Q: What does PET-OMat-S (machine-learned potential) give for TiCr₂Te₅S (Cm, no. 8) (remark: doubtful: it includes the strain energy of another functional's geometry)?
A: The energy of mixing from TiCr2Te6 and TiCr2S6 in the C2/m structure is -11.43 meV/atom.